| Formula | Symmetry | Case | Method | Remark | Result |
|---|---|---|---|---|---|
| MgBeCd2Te4 | Cm | - | r2SCAN meta-GGA | - | V/N 31.5 Å³ per atom |
| rhombohedral ordered PbSnS0.5Se1.5 | R-3m, no. 166 | neutral sulfur-on-selenium antisite (next to 3 Pb and 3 Sn), 32-atom cell | AM05 | doubtful: the cells may differ in a second way, such as a distortion that only some of them made, so their differences needn't come from the stated change | theoretical occupied-unoccupied gap 0.069 eV |